Ag3Pd, slab cut parallel to the (100) plane, approximately 12 Å in thickness, {0001}-oriented with respect to the parent hexagonal axes
functional: r²SCAN
work function: 4.6 eV

ordered Mg0.25Zn0.75Se (No. 215), neutral V_{Zn} center, pure-element reservoirs, 32-atom supercell
functional: PET-OMat-S (machine-learned potential)
formation enthalpy: 3.4 eV

Al5Sb3Te3 (No. 25), neutral V_{Al} center (next to 4 Sb), pure-element reservoirs, 44-atom supercell
functional: MACE-MPA-0+D3(BJ) (machine-learned potential)
formation enthalpy: 1.6 eV

CoIn2Sc3 (No. 123)
functional: r²SCAN
magnetization M: 0.1 μB per atom